First-principles data

SnMgLi₂Se₄ in P2/m by PBEsol (remark: without LO-TO splitting) -> highest zone-center phonon 301 cm-1